Simulation summary

Within rev-vdW-DF2 on r²SCAN+rVV10 geometries, the reaction Si-H + CH3OH → Si-OCH3 + H2 of one molecule with one Si-H bond in amorphous SiC:H dielectric whose H atomic fraction is 42% (represented by Si₄₀C₄₄H₆₀) (at one 1.49 Å bond picked as typical, with the attacked Si bonded to 1 H and 3 C, and the leaving H to 1 Si) (remark: not checked against measurements; the glass is a bond-switching model) is found to have a ΔE(free molecule + empty glass → pre-reaction complex) of 0.73 eV.
An O atom (of a hydroxyl; neighbours Ga at 1.85 Å (which has 4 O), Zn at 2.00 Å (4 O); H at 0.974 Å; 0.97 Å from the defect) at interstitial H (charge +1; as a hydroxyl; nearest metals Ga at 2.4 Å, Zn at 2.5 Å, Ga at 3.2 Å, Ga at 3.3 Å and In at 3.4 Å) in a-InGaZnO₄ (cooling rate 270 K/ps) was studied in r²SCAN with half a core hole (remark: such values missed their lab check; a learned potential made the glass), where its O K-edge XANES onset shift (same atom, with defect minus without) equals 2.95 eV and its E_centroid(with defect) − E_centroid(without defect) for the same atom's O K-edge absorption equals 1.43 eV.
Within r²SCAN ΔSCF on HSE06 geometries, an N atom (bonded to 4 Ga at 1.93 to 1.97 Å; 3.2 Å from the defect's centre; 6.2 Å into the GaN from the interface at the N face (000-1) of GaN) at an N vacancy (charge +1; 6.2 Å into the GaN from the interface at the N face (000-1) of GaN) in a stack of pseudomorphic Al₀.₂₅Ga₀.₇₅N layer on a GaN(0001) substrate (remark: atoms' shifts narrowly missed their lab check; one small model of the interface; the alloy is an ordered stand-in) is found to have a defect-induced shift in the N 1s binding energy of the same atom of 0.38 eV.
Within r2SCAN, an O atom (bonded to 1 In and 3 Zn; 3.94 Å from the defect) at interstitial H (charge +1; as a hydroxyl; nearest metals Zn at 2.4 Å, Zn at 2.6 Å, In at 2.7 Å, In at 2.9 Å and In at 2.9 Å) in a-InZnO (In:Zn = 2:1) (remark: not checked against measurements; a learned potential made the glass; without the cell's charged background, about 0.2 eV higher per unit of positive charge; with the core hole its sign may differ) is found to have an initial-state O 1s core-level shift (CLS) from the mean O binding energy in the defect-free film of -0.20 eV and an O 1s binding energy shift in the initial-state approximation, relative to the same atom without the defect of 0.14 eV.
Within DD-PBE0 on HSE06 geometries, a defect pair of a substitutional Mg dopant and a substitutional O dopant in cubic diamond (C) (charge +1, spin 3/2, about Cs symmetry, nucleus: C with 4 C at 1.52 to 1.55 Å, 4.74 Å from the atom with the most spin, mean of 4 alike) (remark: the ground state is unsure) is found to have a ¹³C isotropic hyperfine parameter a_iso of 7.93 MHz, a ¹³C anisotropic hyperfine parameter b (A∥ = a + 2b) of 1.75 MHz and a local spin population from Voronoi analysis of 0.037 electrons.
Within HSE06 ΔSCF on r²SCAN geometries, a defect pair of In on the Ga site and a N-site vacancy in GaN (charge +3, atom: N with 3 Ga at 1.92 to 1.97 Å and 1 In at 2.07 Å, 2.1 Å from the defect) (remark: such values missed their lab check) is found to have a N 1s binding energy shift with respect to the pristine bulk of 1.16 eV.
interstitial O near the Al₂O₃–GaAs(001) interface (Ga-terminated GaAs) (0.5 Å into the GaAs from interface 2, the lower cation-terminated (001) face of GaAs against Al2O3, bonded to 1 As + 1 Ga at charge 0, bonded to 1 Al + 2 Ga at charge -2) was studied in HSE06 (remark: one site in one model; one charge is only metastable; its depth differs with its charge; this method missed its lab check), where its E(0/-1) − EV, with EV of GaAs equals 1.79 eV, its (0/-1) charge transition level below the CBM of GaAs equals -0.54 eV, its thermodynamic transition level ε(0/-1) relative to the valence band maximum of amorphous Al₂O₃ equals 4.55 eV and its separation between the amorphous Al₂O₃ conduction-band edge and the 0/-1 trap level, EC − Et equals 0.88 eV.
Within r2SCAN, a Zn atom (neighbours O at 1.94, 2.02, 2.05 and 2.23 Å; H at 1.66 Å; nearest metal In at 2.90 Å; 1.66 Å from the defect) at an O vacancy holding two H (charge 0; as two H on metals; the missing O was bonded to 2 In and 1 Zn; nearest metals Zn at 1.8 Å, In at 1.9 Å, In at 2.4 Å, In at 3.1 Å and Zn at 3.6 Å) in a-InZnO (In:Zn = 1:2) (remark: such values missed their lab check; a learned potential made the glass) is found to have a QCC C_Q for Zn-67 of -8.2 MHz and an EFG asymmetry parameter η of 0.81.